DFT results

ordered In₀.₅Al₀.₅P in P3m1, Zn_Al (site 1 of 3), dopant: Zn, 16.7% by DFT (PBEsol) => lattice constant a 4.005 Å, lattice constant c 19.62 Å, mean distance from the doped site to its 4 nearest neighbours 2.388 Å, change in volume per atom -0.504 %